Calculated properties

* Mn4Ga4AlIn3 (Imm2, orthorhombic): MACE-MPA-0 (machine-learned potential) (remark: not the ground state) shear modulus (Hill average) 46.24 GPa, Young's modulus (Hill average) 114.0 GPa, highest zone-centre vibration of the computed cell 263.5 cm⁻¹, energy of mixing from MnGaAl and MnGaIn in the Amm2 structure 4.740 meV/atom, Poisson's ratio (Hill average) 0.233, longitudinal speed of sound in a polycrystal 4.492 km/s
* AgZn2GaTe4 (Pm, monoclinic): r2SCAN shear modulus (Hill average) 18.29 GPa, Young's modulus (Hill average) 48.28 GPa, highest zone-centre vibration of the computed cell 219.0 cm⁻¹, Poisson's ratio (Hill average) 0.320, longitudinal speed of sound in a polycrystal 3.479 km/s, transverse speed of sound in a polycrystal 1.791 km/s
* RbAg3Te2 (C2/m, monoclinic): HISS shear modulus (Hill average) 5.93 GPa, Young's modulus (Hill average) 14.81 GPa, Poisson's ratio (Hill average) 0.248, longitudinal speed of sound in a polycrystal 1.911 km/s, transverse speed of sound in a polycrystal 1.106 km/s, elastic Debye temperature 108.8 K
* LaPt2Zn2 (I4/mmm): PET-OMAD-S (machine-learned potential) shear modulus (Hill average) 13.56 GPa, Young's modulus (Hill average) 39.06 GPa, elastic constant C11 116.6 GPa, elastic constant C12 100.8 GPa, elastic constant C13 104.8 GPa, elastic constant C33 148.8 GPa
* Ti5Co6Zn (Immm): PET-OMat-S (machine-learned potential) shear modulus (Hill average) 66.17 GPa, Young's modulus (Hill average) 173.5 GPa, Poisson's ratio (Hill average) 0.311, longitudinal speed of sound in a polycrystal 5.855 km/s, transverse speed of sound in a polycrystal 3.066 km/s, elastic Debye temperature 434.9 K
* ordered Ta1.75Nb0.25C (P3m1, trigonal): PET-OMat-S (machine-learned potential) shear modulus (Hill average) 110.9 GPa, Young's modulus (Hill average) 286.7 GPa, elastic constant C11 419.0 GPa, elastic constant C12 118.3 GPa, elastic constant C13 139.3 GPa, elastic constant C33 442.2 GPa
* ZrNbCN (P3m1): PET-OMAD-S (machine-learned potential) shear modulus (Hill average) 138.0 GPa, Young's modulus (Hill average) 348.7 GPa, elastic constant C11 443.8 GPa, elastic constant C12 167.5 GPa, elastic constant C13 129.2 GPa, elastic constant C33 472.9 GPa
* SrNi4Ga2 (I4/mcm, tetragonal): MACE-MPA-0 (machine-learned potential) shear modulus (Hill average) 34.13 GPa, Young's modulus (Hill average) 91.46 GPa, elastic constant C11 157.3 GPa, elastic constant C12 52.61 GPa, elastic constant C13 63.96 GPa, elastic constant C33 185.6 GPa
* InAl2P2As (Imm2, orthorhombic): r2SCAN shear modulus (Hill average) 42.22 GPa, Young's modulus (Hill average) 107.4 GPa, Poisson's ratio (Hill average) 0.271, longitudinal speed of sound in a polycrystal 6.038 km/s, transverse speed of sound in a polycrystal 3.382 km/s, elastic Debye temperature 394.6 K
* In3Bi3Te5Se (Cm, monoclinic): PBEsol shear modulus (Hill average) 14.84 GPa, Young's modulus (Hill average) 38.54 GPa, highest zone-centre vibration of the computed cell 122.2 cm⁻¹, energy of mixing from InBiTe2 and InBiSe2 in the R3m structure 7.479 meV/atom, Poisson's ratio (Hill average) 0.299, longitudinal speed of sound in a polycrystal 2.672 km/s
* Fe4PdNi7 (P-1): PET-OMat-S (machine-learned potential) shear modulus (Hill average) 73.59 GPa, Young's modulus (Hill average) 192.8 GPa, Poisson's ratio (Hill average) 0.310, longitudinal speed of sound in a polycrystal 5.485 km/s, transverse speed of sound in a polycrystal 2.878 km/s, elastic Debye temperature 424.1 K
* Rb2VSe5 (C2): MACE-MPA-0 (machine-learned potential) (remark: not the ground state) shear modulus (Hill average) 4.57 GPa, Young's modulus (Hill average) 12.30 GPa, Poisson's ratio (Hill average) 0.347, longitudinal speed of sound in a polycrystal 2.264 km/s, transverse speed of sound in a polycrystal 1.097 km/s, elastic Debye temperature 113.6 K
* CrAlSe3 (P21/m, monoclinic): rVV10 shear modulus (Hill average) 14.53 GPa, Young's modulus (Hill average) 37.62 GPa, largest spin moment on one atom 2.936 μB, Poisson's ratio (Hill average) 0.294
* cubic antiperovskite Sr3SnO: r2SCAN shear modulus (Hill average) 39.89 GPa, Young's modulus (Hill average) 94.04 GPa, elastic constant C11 97.99 GPa, elastic constant C12 24.23 GPa, elastic constant C44 42.03 GPa, Poisson's ratio (Hill average) 0.179
* Y2CuGa (Fm-3m, cubic): SevenNet-0 (machine-learned potential) shear modulus (Hill average) 20.47 GPa, Young's modulus (Hill average) 55.54 GPa, elastic constant C11 90.04 GPa, elastic constant C12 52.08 GPa, elastic constant C44 21.52 GPa, Poisson's ratio (Hill average) 0.357
* Nb3CoBi (P21/m, monoclinic): PET-OMat-S (machine-learned potential) shear modulus (Hill average) 49.52 GPa, Young's modulus (Hill average) 131.3 GPa, Poisson's ratio (Hill average) 0.326, longitudinal speed of sound in a polycrystal 4.468 km/s, transverse speed of sound in a polycrystal 2.272 km/s, elastic Debye temperature 284.5 K
* LiAlS2 (R3m): SevenNet-l3i5 (machine-learned potential) shear modulus (Hill average) 17.67 GPa, Young's modulus (Hill average) 48.25 GPa, elastic constant C11 124.6 GPa, elastic constant C12 50.52 GPa, elastic constant C13 17.81 GPa, elastic constant C33 119.8 GPa
* V6AlFeN2 (Amm2): MACE-MPA-0 (machine-learned potential) shear modulus (Hill average) 61.40 GPa, Young's modulus (Hill average) 165.0 GPa, highest zone-centre vibration of the computed cell 527.8 cm⁻¹, energy of mixing from V3FeN and V3AlN in the Cmcm structure 25.37 meV/atom, Poisson's ratio (Hill average) 0.343, longitudinal speed of sound in a polycrystal 6.583 km/s
* Nb4BSi (P4/mcc, tetragonal): MACE-MPA-0 (machine-learned potential) shear modulus (Hill average) 103.1 GPa, Young's modulus (Hill average) 266.1 GPa, elastic constant C11 319.6 GPa, elastic constant C12 130.7 GPa, elastic constant C13 177.2 GPa, elastic constant C33 301.4 GPa
* Al2PAs (I-42d): PET-MAD-S 1.6 (machine-learned potential) shear modulus (Hill average) 43.66 GPa, Young's modulus (Hill average) 109.1 GPa, elastic constant C11 111.6 GPa, elastic constant C12 53.13 GPa, elastic constant C13 52.91 GPa, elastic constant C33 111.7 GPa
* MnFeB2 (Amm2): PET-OMat-S (machine-learned potential) shear modulus (Hill average) 157.7 GPa, Young's modulus (Hill average) 385.8 GPa, Poisson's ratio (Hill average) 0.223, longitudinal speed of sound in a polycrystal 8.118 km/s, transverse speed of sound in a polycrystal 4.846 km/s, elastic Debye temperature 792.3 K
* Cd2AgInS4 (Cm, monoclinic): PET-MAD-S 1.6 (machine-learned potential) shear modulus (Hill average) 12.84 GPa, Young's modulus (Hill average) 35.75 GPa, Poisson's ratio (Hill average) 0.392, longitudinal speed of sound in a polycrystal 3.886 km/s, transverse speed of sound in a polycrystal 1.640 km/s, elastic Debye temperature 188.7 K
* HfTiSi (Pnma, orthorhombic): MACE-MPA-0 (machine-learned potential) shear modulus (Hill average) 80.12 GPa, Young's modulus (Hill average) 206.5 GPa, Poisson's ratio (Hill average) 0.289, longitudinal speed of sound in a polycrystal 5.704 km/s, transverse speed of sound in a polycrystal 3.108 km/s, elastic Debye temperature 401.6 K
* 3C-germanium carbide: PBEsol shear modulus (Hill average) 150.0 GPa, Young's modulus (Hill average) 356.7 GPa, energy of mixing from C and Ge in the Fd-3m structure 375.3 meV/atom, Poisson's ratio (Hill average) 0.189, longitudinal speed of sound in a polycrystal 8.170 km/s, transverse speed of sound in a polycrystal 5.062 km/s
* copper germanate (CuGeO3) (C2/m, monoclinic): MACE-MPA-0+D3(BJ) (machine-learned potential) (remark: not the ground state) shear modulus (Hill average) 27.68 GPa, Young's modulus (Hill average) 68.40 GPa, Poisson's ratio (Hill average) 0.236
* ordered Hf0.5Zr1.5Au (P4mm, tetragonal): SevenNet-l3i5 (machine-learned potential) shear modulus (Hill average) 30.74 GPa, Young's modulus (Hill average) 85.23 GPa, elastic constant C11 160.1 GPa, elastic constant C12 99.80 GPa, elastic constant C13 114.2 GPa, elastic constant C33 151.1 GPa
* InGa2P2As (Imm2, orthorhombic): HSE06 shear modulus (Hill average) 44.69 GPa, Young's modulus (Hill average) 112.0 GPa, Poisson's ratio (Hill average) 0.253, longitudinal speed of sound in a polycrystal 5.349 km/s, transverse speed of sound in a polycrystal 3.075 km/s, elastic Debye temperature 358.1 K
* Cd2PbGeP4 (I-4, tetragonal): PBEsol shear modulus (Hill average) 30.55 GPa, Young's modulus (Hill average) 79.31 GPa, highest zone-centre vibration of the computed cell 355.9 cm⁻¹, energy of mixing from CdGeP2 and CdPbP2 in the I-42d structure 4.973 meV/atom, Poisson's ratio (Hill average) 0.298, longitudinal speed of sound in a polycrystal 4.440 km/s
* Ru6Co6CuNi3 (Fmm2): PET-OMat-S (machine-learned potential) shear modulus (Hill average) 97.78 GPa, Young's modulus (Hill average) 251.0 GPa, highest zone-centre vibration of the computed cell 282.8 cm⁻¹, energy of mixing from Ru3Co3Cu2 and Ru3Co3Ni2 in the Pmm2 structure 0.171 meV/atom, Poisson's ratio (Hill average) 0.283, longitudinal speed of sound in a polycrystal 5.606 km/s
* Al3Ga3As2Sb4 (C222, orthorhombic): SevenNet-l3i5 (machine-learned potential) shear modulus (Hill average) 15.50 GPa, Young's modulus (Hill average) 42.37 GPa, highest zone-centre vibration of the computed cell 235.8 cm⁻¹, Poisson's ratio (Hill average) 0.367, longitudinal speed of sound in a polycrystal 3.595 km/s, transverse speed of sound in a polycrystal 1.649 km/s
* Cd2HgS3 (Cmc21, orthorhombic): PBEsol shear modulus (Hill average) 16.82 GPa, Young's modulus (Hill average) 46.20 GPa, Poisson's ratio (Hill average) 0.373, longitudinal speed of sound in a polycrystal 3.790 km/s, transverse speed of sound in a polycrystal 1.704 km/s, elastic Debye temperature 195.9 K
* HfZrO3 (C2/m, monoclinic): MACE-MPA-0 (machine-learned potential) shear modulus (Hill average) 52.28 GPa, Young's modulus (Hill average) 137.5 GPa, highest zone-centre vibration of the computed cell 455.5 cm⁻¹, Poisson's ratio (Hill average) 0.315, longitudinal speed of sound in a polycrystal 4.956 km/s, transverse speed of sound in a polycrystal 2.575 km/s